Calculated properties

Compound & Symmetry & Method & Unscreened plasma energy of free electrons [eV] & Least unscreened plasma energy over polarisations [eV] & Lowest plasmon [eV] & Sunlight absorbed by an opaque piece [%] & Daylight through a 10 nm film [%] & Width of hyperbolic range [eV] \\
\hline
BaMgAlSn2 & I-4m2, #119 & r²SCAN & 3.85 & 3.03 & 11.56 & 48 & 19 & 0.00 \\
SrRh6Bi4 & P-6m2, #187 & r²SCAN & 2.81 & 2.69 & 14.80 & 46 & 23 & 0.00 \\